Calculated properties

crystal, space group, case, functional, lattice parameter along the a axis [Å], cell length b [Å], cell parameter along the c axis [Å], density [g cm⁻³], average nearest-neighbor distance ⟨dNN⟩ [Å], shortest Sc–neighbor distance in the first coordination shell [Å]
ScNbVMo, Pm, +0.75% uniaxial strain along [100], GGA-PBE, 2.848, 4.443, 5.501, 6.912, 2.707, 2.787